At the r2SCAN meta-GGA level, an O atom (bonded to 1 In and 2 Ga; 3.19 Å from the defect) at an O vacancy (charge 0; the missing O was bonded to 2 In and 1 Zn; nearest metals In at 1.8 Å, Zn at 2.0 Å, In at 2.1 Å, In at 3.5 Å and Ga at 3.5 Å) in amorphous In-Ga-Zn oxide (In:Ga:Zn = 4:2:3) (remark: not checked against measurements; a learned potential made the glass; with the core hole its sign may differ) shows an initial-state O 1s core-level binding energy shift relative to the O average in the defect-free film of -0.29 eV and an initial-state O 1s core-level binding energy shift relative to the same atom in the defect-free structure of -0.11 eV.
At the r2SCAN meta-GGA level, an O atom (bonded to 2 Ga and 1 Zn; 3.23 Å from the defect) at an O vacancy (charge 0; the missing O was bonded to 2 Ga and 1 Zn; nearest metals Zn at 1.5 Å, Ga at 1.6 Å, Ga at 2.5 Å, Zn at 3.0 Å and Ga at 3.3 Å) in amorphous Ga-Zn oxide (Ga:Zn = 1:1) (remark: not checked against measurements; a learned potential made the glass; with the core hole its sign may differ) shows an initial-state O 1s core-level binding energy shift relative to the O average in the defect-free film of 0.34 eV and an initial-state O 1s core-level binding energy shift relative to the same atom in the defect-free structure of 0.10 eV.
At the r2SCAN meta-GGA level, an O atom (bonded to 2 In and 1 Zn; 2.91 Å from the defect) at an O vacancy with one H 2.6 Å away (charge -1; as H on metal; the missing O was bonded to 3 In; the metals nearest to the vacant site are In at 1.5 Å, In at 2.0 Å, In at 2.3 Å, Ga at 3.1 Å and Zn at 3.2 Å) in amorphous InGaZnO_x (In/Ga/Zn molar ratio 2/3/1) (remark: not checked against measurements; a learned potential made the glass; metals trap two of the electrons, and in HSE06 such forms are almost never as stable as charge +1; without the cell's charged background, about 0.2 eV higher per unit of positive charge; with the core hole its sign may differ) shows an initial-state O 1s core-level binding energy shift relative to the O average in the defect-free film of -0.64 eV and an initial-state O 1s core-level binding energy shift relative to the same atom in the defect-free structure of -0.22 eV.
At the r2SCAN meta-GGA level, an O atom (bonded to 4 In; 2.90 Å from the defect) at an O vacancy (charge 0; the missing O was bonded to 2 In and 1 Ga; nearest metals Ga at 1.5 Å, In at 1.6 Å, In at 2.3 Å, In at 3.2 Å and In at 3.5 Å) in amorphous InGaZnO_x (In/Ga/Zn molar ratio 10/1/1) (remark: not checked against measurements; a learned potential made the glass; with the core hole its sign may differ) shows an initial-state O 1s core-level binding energy shift relative to the O average in the defect-free film of 0.15 eV and an initial-state O 1s core-level binding energy shift relative to the same atom in the defect-free structure of -0.11 eV.